With ωB97X-D3(BJ), we obtain for the reactant complex of the gas-phase reaction MoH2Cp2 + Si(NH2)(OSiH3)3 → MoH(NH2)Cp2 + SiH(OSiH3)3 (singlet; second reactant: a molecular model of an amino group on oxide; surface modeled: silicon oxynitride) a r_Mo–H (bond cleaved in the reaction) of 1.67 Å, a MBO(Mo–H) for the bond broken during the reaction of 0.80, a r_Si–N (bond cleaved in the reaction) of 1.69 Å, a MBO(Si–N) for the bond broken during the reaction of 1.35, a distance between the Mo and N atoms that become bonded in the reaction of 3.98 Å and a MBO of the Mo–N bond that forms in the reaction of 0.00.